When hexagonal MoTe2(0001) on a SrS(100) substrate is calculated with r2SCAN+rVV10 with HSE06 band edges, the valence band discontinuity ΔE_v (positive if higher in MoTe2) is 0.277 eV and the conduction band discontinuity ΔE_c (positive if higher in MoTe2) is -1.93 eV.

When Zr3GeO8(101) on a NiSi3P4(101) substrate, fit 3 is calculated with r2SCAN+rVV10 with HSE06 band edges, the valence band discontinuity ΔE_v (positive if higher in Zr3GeO8) is -3.56 eV and the conduction band discontinuity ΔE_c (positive if higher in Zr3GeO8) is 1.24 eV.

When Mg2Ge(110) on an AlSb(110) substrate is calculated with r2SCAN+rVV10 with HSE06 band edges, the valence band discontinuity ΔE_v (positive if higher in Mg2Ge) is 0.459 eV and the conduction band discontinuity ΔE_c (positive if higher in Mg2Ge) is -0.674 eV.

We ran r2SCAN+rVV10 with HSE06 band edges on C2/c YNbO4(22-1) on Fd-3m Si(111) and found that its valence band discontinuity ΔE_v (positive if higher in YNbO4) is -4.41 eV and its conduction band discontinuity ΔE_c (positive if higher in YNbO4) is -0.346 eV.

We ran r2SCAN+rVV10 with HSE06 band edges on SrS(100) on a BaHfN2(001) substrate and found that its valence band discontinuity ΔE_v (positive if higher in SrS) is -0.695 eV and its conduction band discontinuity ΔE_c (positive if higher in SrS) is 0.579 eV.

We ran r2SCAN+rVV10 with HSE06 band edges on SiO2(101) [P4_12_12] on a cubic HfO2(111) substrate, fit 2 and found that its valence band discontinuity ΔE_v (positive if higher in SiO2) is -0.186 eV and its conduction band discontinuity ΔE_c (positive if higher in SiO2) is 1.94 eV.

When RbDyO2(0001) on a Si(111) substrate, fit 2 is calculated with r2SCAN+rVV10 with HSE06 band edges (remark: 4f levels left out), the valence band discontinuity ΔE_v (positive if higher in RbDyO2) is -0.155 eV and the conduction band discontinuity ΔE_c (positive if higher in RbDyO2) is 3.77 eV.

When Ag2SO4(111) on an YNbO4(010) substrate is calculated with r2SCAN+rVV10 with HSE06 band edges, the valence band discontinuity ΔE_v (positive if higher in Ag2SO4) is 1.69 eV and the conduction band discontinuity ΔE_c (positive if higher in Ag2SO4) is -0.332 eV.

We ran r2SCAN+rVV10 with HSE06 band edges on MoO3(100) on a SrS2(001) substrate and found that its valence band discontinuity ΔE_v (positive if higher in MoO3) is -2.66 eV and its conduction band discontinuity ΔE_c (positive if higher in MoO3) is -1.83 eV.

When AlAs(110) on a PbS(100) substrate is calculated with r2SCAN+rVV10 with HSE06 band edges, the valence band discontinuity ΔE_v (positive if higher in AlAs) is -0.182 eV and the conduction band discontinuity ΔE_c (positive if higher in AlAs) is 1.35 eV.

We ran r2SCAN+rVV10 with HSE06 band edges on F-43m InP(110) on Fd-3m Mg2GeO4(110) and found that its valence band discontinuity ΔE_v (positive if higher in InP) is 2.63 eV and its conduction band discontinuity ΔE_c (positive if higher in InP) is -1.23 eV.

When MgBe2N2(10-11) on a NiO(100) substrate is calculated with r2SCAN+rVV10 with HSE06 band edges, the valence band discontinuity ΔE_v (positive if higher in MgBe2N2) is 0.980 eV and the conduction band discontinuity ΔE_c (positive if higher in MgBe2N2) is 1.78 eV.